Computed values

With DFT (r2SCAN), we obtain for Sn3In2Ba in P6/mmm, #191 a states at the Fermi level of 0.50 per eV per atom. With DFT (r2SCAN), we obtain for Zn2ZrGe2 in Cmcm, #63 a states at the Fermi level of 0.28 per eV per atom. Calculations on Zn3Ag in P-6m2, #187 with DFT (r2SCAN) yield a states at the Fermi level of 0.23 per eV per atom. Calculations on Mo5W2Ta in I4/mmm, #139 with DFT (r2SCAN) yield a states at the Fermi level of 0.48 per eV per atom. With DFT (r2SCAN), we obtain for Sr2IrB10 in Pbam a states at the Fermi level of 0.19 per eV per atom. Calculations on ScGaTe2 in R-3m with r2SCAN+rVV10 yield a states at the Fermi level of 0.12 per eV per atom. With DFT (r2SCAN), we obtain for CuAg2TeS4 in I-4, #82 a states at the Fermi level of 0.55 per eV per atom. Calculations on MnCrVNb in F-43m, #216 with DFT (r2SCAN) yield a states at the Fermi level of 0.54 per eV per atom. With DFT (r2SCAN), we obtain for Ni2Zr3 in Immm, #71 a states at the Fermi level of 0.86 per eV per atom. With DFT (r2SCAN), we obtain for ZnPt9Fe2 in P4/mmm, #123 a states at the Fermi level of 0.76 per eV per atom. With r2SCAN+rVV10, we obtain for rock-salt lutetium monobismuthide a states at the Fermi level of 0.11 per eV per atom. Calculations on La2IrSn in Cmcm with DFT (r2SCAN) yield a states at the Fermi level of 0.50 per eV per atom. Calculations on Cr2MnFe in F-43m with DFT (r2SCAN) yield a states at the Fermi level of 0.74 per eV per atom. With DFT (r2SCAN), we obtain for Pd4TiLa2Sb3 in P-4m2, #115 a states at the Fermi level of 0.41 per eV per atom. Calculations on AlY2Ge2 in P4/mbm, #127 with DFT (r2SCAN) yield a states at the Fermi level of 0.38 per eV per atom. Calculations on RhBa5Sb2 in Pbam, #55 with r2SCAN+rVV10 yield a states at the Fermi level of 0.20 per eV per atom.